First-principles data

We ran DFT-r2SCAN on the H–vacancy complex (H_i–V_Y) in C-type Y2O3 (charge -2, C1 symmetry, local vibrational mode: the 2nd highest of 3 found about its light atoms, a bend or wag of H across its bond to O) and found that its Δω_harm (¹⁶O → ¹⁸O at an O site 0.97 Å from the defect H) is -1.5 1/cm.

When Sc on Al's site next to interstitial N in wurtzite AlN (P63mc) (charge -3, Cs symmetry, local vibrational mode: the highest of 3, mostly of atoms other than the defect's N) is calculated with DFT-r2SCAN, the harmonic ¹⁴N → ¹⁵N isotope shift for the defect N atom is -3.4 1/cm and the change in harmonic vibrational wavenumber when one ¹⁴N lying 2.28 Å from the defect's nitrogen is replaced by ¹⁵N is -27.4 1/cm.

We ran DFT-r2SCAN on the Si–Ca complex (Si_Ga–Ca_Ga) in GaN (charge 0, C1 symmetry, local vibrational mode: the 9th highest of 9, in a phonon gap) (remark: its lab check passed, but had no case like this) and found that its ²⁸Si→³⁰Si isotope shift of the harmonic frequency for the defect's Si atom is -5.8 1/cm and its harmonic wavenumber shift Δν for ¹⁵N-for-¹⁴N substitution at one nitrogen atom 1.80 Å from the defect's silicon is -1.8 1/cm.

We ran DFT-r2SCAN on the B–B complex (B_Si–B_Si) in 4H-SiC (4H polytype, charge -1, C1 symmetry, local vibrational mode: the 3rd highest of 5, mostly of atoms other than the defect's B and B, in a phonon gap) (remark: its lab check passed, but had no case like this) and found that its harmonic frequency shift Δω of the defect with a ¹⁰B–¹⁰B pair relative to ¹¹B–¹¹B is 2.5 1/cm.

When the Zr–Si complex (Zr_Hf–Si_Hf) in baddeleyite-type HfO2 (charge -1, C1 symmetry, local vibrational mode: the 2nd highest of 2, mainly a stretch of O-Si) is calculated with DFT-r2SCAN (remark: its lab check passed, but had no case like this; may lie within the host's longitudinal optical band), the ²⁸Si→³⁰Si isotope shift of the harmonic frequency for the defect's Si atom is -5.6 1/cm.

When the Re–C complex (Re_Mo–C_S) in 2H-MoS2 (2H polytype, at the measured lattice, charge 0, Cs symmetry, local vibrational mode: the 3rd highest of 3) is calculated with DFT-r2SCAN, the change in harmonic wavenumber when the defect's carbon-12 atom is replaced by carbon-13 is -20.8 1/cm.

We ran DFT-r2SCAN on Bi on Ge's site next to C on Ge's site in diamond-cubic Ge (Fd-3m) (at the measured lattice, charge 0, C3v symmetry, local vibrational mode: the 2nd highest of 2) (remark: the cell may be too small; less sure, as it changed much with one k-point) and found that its change in harmonic wavenumber when the defect's carbon-12 atom is replaced by carbon-13 is -8.2 1/cm.

When the H–S complex (H_i–S_P) in GaP (charge 0, C3v symmetry, local vibrational mode: the 3rd highest of 3 found about its light atoms, 2-fold degenerate, in a phonon gap) is calculated with DFT-r2SCAN (remark: its lab check passed, but had no case like this), the harmonic isotope shift for ³²S → ³⁴S at the S atom of the defect is -6.8 1/cm.

We ran DFT-r2SCAN on the Si–C complex (Si_Ga–C_As) in GaAs (charge 0, C3v symmetry, local vibrational mode: the 3rd highest of 4, 2-fold degenerate) and found that its ²⁸Si→³⁰Si isotope shift of the harmonic frequency for the defect's Si atom is -9.1 1/cm and its change in harmonic wavenumber when the defect's carbon-12 atom is replaced by carbon-13 is -0.4 1/cm.

We ran DFT-r2SCAN on the H–vacancy complex (H_i–V_Sb) in GaSb (charge 0, Cs symmetry, local vibrational mode: the highest of 3, mainly a stretch of Ga-H) and found that its deuterium isotopic shift Δν in the harmonic approximation (D substituted for the defect H) is -524.9 1/cm and its harmonic H/D frequency ratio with the defect's H replaced by D is 1.404.

When the Si–Si complex (Si_Zr–Si_Zr) in monoclinic ZrO2 (P21/c) (charge 0, C1 symmetry, local vibrational mode: the 3rd highest of 3) is calculated with DFT-r2SCAN (remark: its lab check passed, but had no case like this), the harmonic frequency shift Δω of the defect with a ³⁰Si–³⁰Si pair relative to ²⁸Si–²⁸Si is -3.3 1/cm.

We ran DFT-r2SCAN on substitutional Si on the Ge site in α-quartz GeO2 (P3121) (charge 0, C2 symmetry, local vibrational mode: the 3rd highest of 10) (remark: its lab check passed, but had no case like this; may lie within the host's longitudinal optical band) and found that its ²⁸Si→³⁰Si isotope shift of the harmonic frequency for the defect's Si atom is -7.0 1/cm.

When H at an interstitial site in cuprite Cu2O (charge +1, Cs symmetry, local vibrational mode: the 5th highest of 6 found about its light atoms, mostly of atoms other than the defect's H, in a phonon gap) is calculated with DFT-r2SCAN (remark: its lab check passed, but had no case like this; the structure may be metastable in r2SCAN), the deuterium isotopic shift Δν in the harmonic approximation (D substituted for the defect H) is -16.6 1/cm, the harmonic H/D frequency ratio with the defect's H replaced by D is 1.036 and the Δω_harm (¹⁶O → ¹⁸O at an O site 0.98 Å from the defect H) is -17.9 1/cm.

When N on O's site next to N on O's site in rhombohedral LaAlO3 (R-3c) (charge +1, C1 symmetry, local vibrational mode: the only one found about its light atoms, mainly a stretch of N-N) is calculated with DFT-r2SCAN (remark: its lab check passed, but had no case like this), the Δω_harm (¹⁴N → ¹⁵N at both defect N sites) is -33.8 1/cm.

We ran DFT-r2SCAN on the vacancy–N complex (V_P–N_P) in InP (charge -1, C1 symmetry, local vibrational mode: the 2nd highest of 3) and found that its harmonic ¹⁴N → ¹⁵N isotope shift for the defect N atom is -14.1 1/cm.

We ran DFT-r2SCAN on the vacancy–N complex (V_Sc–N_O) in cubic Sc2O3 (Ia-3) (charge +4, C1 symmetry, local vibrational mode: the 4th highest of 5 found about its light atoms) (remark: its lab check passed, but had no case like this) and found that its harmonic ¹⁴N → ¹⁵N isotope shift for the defect N atom is -14.5 1/cm.